Formula & Symmetry & System & Theory & Remark & Result \\
\hline
Sc$_{3}$Hf$_{3}$Hg$_{2}$PbB$_{8}$N & P31m & - & r²SCAN & - & crystal elongation from the Wulff construction 1; flatness of the minimum-surface-energy crystal shape 7.66; surface area fraction of the dominant form on the equilibrium crystal shape 80 %; weighted surface energy of the Wulff shape 0.60 J/m²; formation energy E$_{f}$ of 5 nm NPs -0.807 eV/atom; sphericity of the Wulff shape 0.51 \\
CaNi$_{4}$Ga & Cmmm & - & r²SCAN & - & rigidity modulus 66 GPa; Young's modulus 171 GPa \\
Cd$_{3}$SiO$_{4}$F$_{2}$ & Cmc2$_{1}$ & - & HSE & - & calculated lowest direct bandgap 2.93 eV; calculated band-gap energy (incl. SOC) 2.91 eV; density ρ 6.10 g cm⁻³; formation energy ΔE$_{cp}$ relative to the most competing phases 40 meV per atom \\
Ti$_{3}$Hg$_{2}$C$_{2}$ & R$\bar{3}$m & - & r²SCAN & - & net magnetization 0.00 Bohr magnetons per atom \\
Mg$_{7}$Sn$_{8}$GeF$_{48}$ & R$\bar{3}$ & - & HSE & - & calculated band-gap energy (incl. SOC) 4.64 eV \\
Zr2Mo3C5 & P63/mmc & (10-12) surface & r²SCAN & - & E$_{surf}$ 2.56 J/m² \\
PbGe51 & P1 & (100) surface & r²SCAN & may be polar & E$_{surf}$ 0.99 J/m² \\
GdCu$_{2}$O$_{4}$ & C2/c & - & r²SCAN & - & heat of formation -1.86 eV/atom \\
YRh$_{2}$(11$\bar{2}$0) surface & P6$_{3}$/mmc & - & r²SCAN & - & work function 3.95 eV \\
ErSnTe & P4/nmm & - & r²SCAN & - & heat of formation -1.06 eV/atom \\
Hf2TaO5N & Pca21 & - & HSE & - & calculated lowest direct bandgap 4.13 eV; density ρ 9.74 g cm⁻³; formation energy ΔE$_{cp}$ relative to the most competing phases 50 meV per atom \\
MgTi$_{2}$O$_{2}$(AsO$_{4}$)$_{2}$ & P2$_{1}$/c & - & HSE & - & calculated lowest direct bandgap 5.15 eV \\
BaFeO4 & Pnma & element: O, face: (0 0 1) & r2SCAN+U & - & surface oxygen vacancy formation energy 0.49 eV \\
Hf$_{2}$Zr$_{2}$Hg$_{2}$CN$_{2}$ & P$\bar{3}$m1 & - & r²SCAN & - & heat of formation -1.18 eV/atom \\
PdPS & Pbcn & - & DD-RSH-CAM with spin-orbit coupling & - & calculated bandgap difference (lowest direct − fundamental, DD-RSH-CAM) 0.14 eV \\
MnCo$_{6}$Ir$_{2}$ & P$\bar{3}$1m & - & r²SCAN & - & heat of formation 0.01 eV/atom \\